DFT results

GeSi5 (space group P3m1) ((0001) biaxial strain, ε = +2%) was studied in PBE, where its relative change in the (0001) interplanar spacing equals -0.549 %. NiFe (space group R-3m) (+1.5% biaxial strain in the (0001) plane, other dimensions held) was studied in PBEsol, where its average nearest-neighbor distance equals 2.496 Å, its shortest center-to-vertex distance in the Fe coordination polyhedron equals 2.496 Å and its longest Fe–X distance (X = first-shell neighbor) equals 2.506 Å. Within LDA, GeSi2N4 (space group Pm) is found to have a m_e* of 0.42 m0. CdZn2P2 (space group P-42m) (P = 10 GPa) was studied in WC, where its mean atomic volume equals 17.6 Å³ per atom. Within MACE-MPA-0 (machine-learned potential), ThSi (space group P63/mmc) (started as wurtzite) is found to have a total energy with respect to the Pnma structure of 524.8 meV atom⁻¹. NbCr2Si6 (space group C222) ((001) biaxial strain, ε = +2%) was studied in PBE, where its longest Cr–X distance (X = first-shell neighbor) equals 2.734 Å and its relative change in the (001) interplanar spacing equals -0.905 %. Within GW (G₀W₀@PBEsol), wurtzite SiGe is found to have a theoretical minimum direct energy gap of 0.941 eV. Within PBE, AuCuSnBi (space group P3m1) ((11-20) biaxial strain, ε = +1%) is found to have a lowest optical-branch frequency at the BZ center (negative for an imaginary mode) of 66.20 cm^-1. Within GFN1-xTB (tight binding), InGa2P3 (space group P3m1) (-2.4% biaxial strain in the (11-20) plane) is found to have a lowest optical-branch frequency at the BZ center (negative for an imaginary mode) of 46.39 cm^-1. A sheet of WMoS4 (+4% biaxial strain in its plane) was studied in PBEsol, where its CBM depth below vacuum equals 4.66 eV. HfMoTi2O8 (space group P422) was studied in PBEsol (remark: doubtful: it includes the strain energy of another functional's geometry), where its E_form equals -2.79 eV per atom. Within LDA, GaScAlInN4 (space group Cm) is found to have a hole eff. mass (directional harmonic avg.) of 0.594 m0. Within rev-vdW-DF2, h-boron nitride (space group P63/mmc) is found to have a lowest optical-branch frequency at the BZ center (negative for an imaginary mode) of 36.13 cm^-1. VTaC2 (space group R-3m) (under uniaxial strain of +2.25% in the [0001] direction, other dimensions fixed) was studied in PBE, where its theoretical E_gap equals 0.00 eV. SnGe2Sb2S6 (space group R3m) was studied in rev-vdW-DF2 (remark: doubtful: the reference from which the result counts may be unsound), where its E_form equals -0.34 eV per atom. RuS2 (ruthenium disulfide) (space group P-3m1) was studied in PBE, where its net spin moment equals 0.18 μB per atom.